GaInPdBa (R3m, no. 160) | HSE06 hybrid DFT | E_form: -0.6 eV atom⁻¹
zinc silicon nitride (ZnSiN2) (R-3m, no. 166) | PET-OMat-S (machine-learned potential) | E_form: -0.4 eV atom⁻¹
Ni5Co3 (P2/m, no. 10) | DFT (PBEsol) | E_form: 0.0 eV atom⁻¹
Al3InSc4N8 (R3m, no. 160) | PET-MAD-S 1.6 (machine-learned potential) | E_form: -1.6 eV atom⁻¹
AgCuZnSnSe4 (I-4) | DFT (PBEsol) | E_form: -0.3 eV atom⁻¹
TlRb2KCl6 (R-3, no. 148) | r²SCAN+SOC | E_form: -1.7 eV atom⁻¹
AuBaSi3 (I4mm, no. 107) | r²SCAN+SOC | E_form: -0.4 eV atom⁻¹
Al2Ga2N3As (Pm, no. 6) | DFT (PBEsol) | E_form: -0.6 eV atom⁻¹
Pt2PdTe6 (R-3, no. 148) | DFT-LDA | E_form: -0.4 eV atom⁻¹
In2Al4N3As3 (P3m1) | HSE06 hybrid DFT | E_form: -0.4 eV atom⁻¹
Ga2BP3 (I-4m2) | DFT (PBEsol) | E_form: -0.2 eV atom⁻¹
AlGa2BP4 (R3m, no. 160) | DFT (PBEsol) | E_form: -0.3 eV atom⁻¹
Cu3CrTeSe3 (R3m, no. 160) | HSE06 hybrid DFT | E_form: -0.3 eV atom⁻¹
Sn2Ca3GeTe6 (P1, no. 1) | PET-MAD-S 1.6 (machine-learned potential) | E_form: -1.1 eV atom⁻¹
Ga3AlO4 (C2, no. 5) | DFT-LDA | E_form: -2.0 eV atom⁻¹
BaCaAg2As2 (P-3m1) | BEEF-vdW | E_form: -0.8 eV atom⁻¹
PbRb2Se2O8 (R-3m, no. 166) | MACE-MPA-0 (machine-learned potential) | E_form: -1.4 eV atom⁻¹
zirconium(IV) molybdate (ZrMo2O8) (C2/m, no. 12) | r²SCAN+D3(BJ) | E_form: -2.5 eV atom⁻¹
SnInRh (Ima2, no. 46) | HSE06 hybrid DFT | E_form: -0.5 eV atom⁻¹
Sc2InY2N5 (I4mm) | PET-OMAD-S (machine-learned potential) | E_form: -1.5 eV atom⁻¹
ZnCuEu2 (R3m, no. 160) | r²SCAN+D3(BJ) | E_form: -0.2 eV atom⁻¹
BiIn2Se (R-3m, no. 166) | optB86b-vdW | E_form: -0.2 eV atom⁻¹
NbB3 (R-3m, no. 166) | MACE-MPA-0 (machine-learned potential) | E_form: -0.4 eV atom⁻¹
AlInCu2SeS3 (P1, no. 1) | DFT (PBEsol) | E_form: -0.6 eV atom⁻¹